Calculated properties

* [Zn(H2PO4)3(H2O)3]⁻ anion in water, octahedral, singlet, ligand bound by 2 phosphoryl O and 1 phosphoryl OH, protonated at coordinated phosphoryl O and phosphoryl O ×5; ligand, in any protonation state: phosphate: ωB97M-V/SMD//B3LYP-D4 with no outer waters intrinsic atomic orbital charge on Zn 1.56 e, mean intrinsic atomic orbital charge per H2PO4 ligand -0.86 e, mean intrinsic atomic orbital charge per water ligand 0.01 e, intrinsic atomic orbital charge on the most positive H 0.440 e
* aqueous [Zn(C2H8N2)3]²⁺, octahedral, singlet, ligand bound by 6 amine N; ligand, in any protonation state: ethylenediamine: ωB97M-V/SMD//B3LYP-D4 with no outer waters intrinsic atomic orbital charge on Zn 1.50 e, mean intrinsic atomic orbital charge per ethylenediamine ligand 0.17 e, intrinsic atomic orbital charge on the most positive H 0.322 e